- BaMg2Ge2 (space group I4/mmm): r2SCAN with spin–orbit coupling (remark: The undoped crystal's own electrons and holes change the coefficient by 10 μV/K or more up to 10²⁰ per cm³ at 300 K, up to 10²¹ at 600 K and up to 10²¹ at 900 K, and the second set's often at heavier doping and lower temperature too. Those values, of which some even have their sign reversed, hang on the overlap, and on giving electrons and holes the same relaxation time. r2SCAN can close a real gap. HSE06 gives these bands no gap) undoped conductivity over relaxation time (a, 300 K) 75 ×10¹⁸ per Ω m s, undoped conductivity over relaxation time (a, 600 K) 80 ×10¹⁸ per Ω m s, undoped conductivity over relaxation time (a, 900 K) 87 ×10¹⁸ per Ω m s, undoped conductivity over relaxation time (c, 300 K) 78 ×10¹⁸ per Ω m s, undoped conductivity over relaxation time (c, 600 K) 89 ×10¹⁸ per Ω m s, undoped conductivity over relaxation time (c, 900 K) 110 ×10¹⁸ per Ω m s
- YAg2SbS4 (space group P2/m): r2SCAN with spin–orbit coupling (remark: The undoped crystal's own electrons and holes change the coefficient by 10 μV/K or more up to 10¹⁸ per cm³ at 600 K and up to 10¹⁹ at 900 K, and the second set's often at heavier doping and lower temperature too. Those values hang on the gap, and on giving electrons and holes the same relaxation time. r2SCAN usually makes a gap too narrow. HSE06 gives these bands a gap of 0.79 eV) undoped conductivity over relaxation time (third, 300 K) 7.1e-05 ×10¹⁸ per Ω m s, undoped conductivity over relaxation time (third, 600 K) 0.026 ×10¹⁸ per Ω m s, undoped conductivity over relaxation time (third, 900 K) 0.30 ×10¹⁸ per Ω m s
- Sn2Zn2SbAs3 (space group C2, monoclinic): HSE06 with spin–orbit coupling undoped conductivity over relaxation time (300 K) 8.2e-05 ×10¹⁸ per Ω m s, undoped conductivity over relaxation time (600 K) 0.022 ×10¹⁸ per Ω m s, undoped conductivity over relaxation time (900 K) 0.18 ×10¹⁸ per Ω m s
- CoSc7Cl12 (space group R-3): r2SCAN with spin–orbit coupling (remark: The undoped crystal's own electrons and holes change the coefficient by 10 μV/K or more up to 10¹⁹ per cm³ at 300 K, up to 10²¹ at 600 K and up to 10²¹ at 900 K, and the second set's often at heavier doping and lower temperature too. Those values hang on the gap, and on giving electrons and holes the same relaxation time. r2SCAN usually makes a gap too narrow. HSE06 gives these bands a gap of 0.65 eV) undoped conductivity over relaxation time (300 K) 0.11 ×10¹⁸ per Ω m s, undoped conductivity over relaxation time (600 K) 1.2 ×10¹⁸ per Ω m s, undoped conductivity over relaxation time (900 K) 2.7 ×10¹⁸ per Ω m s
- tetragonal tungsten trioxide (space group P4/ncc, tetragonal): r2SCAN with spin–orbit coupling (remark: The undoped crystal's own electrons and holes change the coefficient by 10 μV/K or more up to 10¹⁸ per cm³ at 900 K, and the second set's often at heavier doping and lower temperature too. Those values hang on the gap, and on giving electrons and holes the same relaxation time. r2SCAN usually makes a gap too narrow. HSE06 gives these bands a gap of 2.33 eV) undoped conductivity over relaxation time (a, 900 K) 0.0068 ×10¹⁸ per Ω m s, undoped conductivity over relaxation time (c, 900 K) 0.00080 ×10¹⁸ per Ω m s
- CaCdPb intermetallic (space group P-62m, hexagonal): HSE06 with spin–orbit coupling undoped conductivity over relaxation time (a, 300 K) 110 ×10¹⁸ per Ω m s, undoped conductivity over relaxation time (a, 600 K) 110 ×10¹⁸ per Ω m s, undoped conductivity over relaxation time (a, 900 K) 110 ×10¹⁸ per Ω m s, undoped conductivity over relaxation time (c, 300 K) 88 ×10¹⁸ per Ω m s, undoped conductivity over relaxation time (c, 600 K) 91 ×10¹⁸ per Ω m s, undoped conductivity over relaxation time (c, 900 K) 96 ×10¹⁸ per Ω m s
- Cd4TeS3 (space group R3m, rhombohedral): r2SCAN with spin–orbit coupling (remark: The undoped crystal's own electrons and holes change the coefficient by 10 μV/K or more up to 10¹⁹ per cm³ at 300 K, up to 10¹⁹ at 600 K and up to 10²⁰ at 900 K, and the second set's often at heavier doping and lower temperature too. Those values, of which some even have their sign reversed, hang on the gap, and on giving electrons and holes the same relaxation time. r2SCAN usually makes a gap too narrow. HSE06 gives these bands a gap of 0.37 eV) undoped conductivity over relaxation time (a, 300 K) 0.59 ×10¹⁸ per Ω m s, undoped conductivity over relaxation time (a, 600 K) 1.7 ×10¹⁸ per Ω m s, undoped conductivity over relaxation time (a, 900 K) 3.0 ×10¹⁸ per Ω m s, undoped conductivity over relaxation time (c, 300 K) 0.29 ×10¹⁸ per Ω m s, undoped conductivity over relaxation time (c, 600 K) 0.96 ×10¹⁸ per Ω m s, undoped conductivity over relaxation time (c, 900 K) 1.8 ×10¹⁸ per Ω m s
- Sb2AsS2 (space group C2/m, monoclinic): r2SCAN with spin–orbit coupling (remark: The undoped crystal's own electrons and holes change the coefficient by 10 μV/K or more up to 10¹⁸ per cm³ at 600 K and up to 10¹⁹ at 900 K, and the second set's often at heavier doping and lower temperature too. Those values, of which some even have their sign reversed, hang on the gap, and on giving electrons and holes the same relaxation time. r2SCAN usually makes a gap too narrow. HSE06 gives these bands a gap of 0.59 eV) undoped conductivity over relaxation time (third, 300 K) 0.00069 ×10¹⁸ per Ω m s, undoped conductivity over relaxation time (third, 600 K) 0.054 ×10¹⁸ per Ω m s, undoped conductivity over relaxation time (third, 900 K) 0.32 ×10¹⁸ per Ω m s